compound; case; method; remark; result
amorphous HfO2 with 6.7 OH/nm²; "reaction O-H* + LaCp3 → O-La(C5H5)2* + CpH (LaCp3 = tris(cyclopentadienyl)lanthanum) at a full inhibitor layer of (dimethylamino)trimethylsilane (bound by SiMe3(NMe2) + H* → SiC3H9* + C2H7N; 2.5 per nm²), surface cell area 1.19 nm²"; r²SCAN+rVV10; "not checked against measurements; one patch of a glass that a learned potential made"; "transition-state energy relative to the separated reactants 1.01 eV; transition-state energy relative to the adsorbed state 2.14 eV; transition-state energy difference between the inhibited and uninhibited surfaces (inhibited − uninhibited, each at its best site) 2.14 eV; ΔE_r for forming the adsorbed products from the non-interacting reactants 0.56 eV; overall reaction energy, separated reactants to separated products -0.17 eV"
clean ruthenium (0001) surface; "bis(cyclopentadienyl)cobalt adsorbed on a full inhibitor layer of acetylacetone (enol) (bound by Hacac → C5H7O2* + ½ H2; 2.5 per nm²), surface cell area 1.57 nm²"; transition-state theory on optB88-vdW//r²SCAN+rVV10; "not checked against measurements; with estimated vibrations"; "Arrhenius E_a for molecular desorption at 250 °C 1.00 eV; lg(k_des/s⁻¹), molecular desorption, T = 150 °C 4.6; lg(k_des/s⁻¹), molecular desorption, T = 250 °C 6.9; lg(k_des/s⁻¹), molecular desorption, T = 350 °C 8.4"
clean TiN(100); "tricarbonyl(trimethylenemethane)ruthenium adsorbed on a full inhibitor layer of acetone (bound by acetone → C3H5O* + ½ H2; 3.4 per nm²), less one molecule per cell,, surface cell area 1.78 nm²"; transition-state theory on r²SCAN+rVV10; "not checked against measurements; with estimated vibrations"; "Arrhenius E_a for molecular desorption at 250 °C 0.91 eV; log10 of the pre-exponential for desorption of the adsorbed molecule without reaction, in s⁻¹, at 250 °C 19.7; lg(k_des/s⁻¹), molecular desorption, T = 150 °C 8.8; lg(k_des/s⁻¹), molecular desorption, T = 250 °C 10.9; lg(k_des/s⁻¹), molecular desorption, T = 350 °C 12.3"
amorphous SiO2 with 4.1 OH/nm²; "reaction O-H* + TiI4 → O-TiI3* + HI at a full inhibitor layer of (dimethylamino)trimethylsilane (bound by SiMe3(NMe2) + H* → SiC3H9* + C2H7N; 2.8 per nm²), surface cell area 1.45 nm²"; r²SCAN+rVV10; "not checked against measurements; one patch of a glass that a learned potential made; the slab has a lower form"; "transition-state energy relative to the separated reactants 1.96 eV; transition-state energy relative to the adsorbed state 2.43 eV; transition-state energy difference between the inhibited and uninhibited surfaces (inhibited − uninhibited, each at its best site) 2.31 eV; ΔE_r for forming the adsorbed products from the non-interacting reactants 1.51 eV; overall reaction energy, separated reactants to separated products 1.48 eV"
clean tungsten (110) surface; "reaction AlMe3 → AlMe2* + Me* (AlMe3 = trimethylaluminium) at a full inhibitor layer of aniline (bound by aniline → C6H6N* + ½ H2; 2.7 per nm²), less one molecule per cell,, surface cell area 1.48 nm²"; r²SCAN+rVV10; not checked against measurements; "transition-state energy relative to the separated reactants -1.97 eV; transition-state energy relative to the adsorbed state 0.11 eV; ΔE_r for forming the adsorbed products from the non-interacting reactants -2.33 eV"
clean copper (100) surface; "MoCl5 adsorbed on a full inhibitor layer of (dimethylamino)trimethylsilane (bound by SiMe3(NMe2) → SiC5H14N* + ½ H2; 2.0 per nm²), surface cell area 1.01 nm²"; transition-state theory on optB88-vdW//r²SCAN+rVV10; "not checked against measurements; the adsorbed precursor is ionized, so this holds only at about one per cell; with estimated vibrations"; "Arrhenius E_a for molecular desorption at 400 °C 1.54 eV; lg(k_des/s⁻¹), molecular desorption, T = 250 °C 1.9; lg(k_des/s⁻¹), molecular desorption, T = 400 °C 5.3; lg(k_des/s⁻¹), molecular desorption, T = 550 °C 7.4"